monoclinic C16H8F3I3N2 (Pc, monoclinic); r2SCAN+rVV10; mean C Bader volume 10.3 Å^3; mean H Bader volume 6.7 Å^3; mean N Bader volume 15.6 Å^3; mean I Bader volume 42.8 Å^3; mean F Bader volume 15.9 Å^3